First-principles data

We ran DFT (r2SCAN) on C replacing Si at the (114)[1-10] STGB in C11b WSi2 (substituting for Si 0.4 Å from the boundary plane, one solute atom per 0.82 nm²) (remark: not checked against measurements; the solute relaxes over 1 Å off that site) and found that its energy change on moving the solute from a substitutional site in bulk WSi2 to the segregation site is -2.47 eV.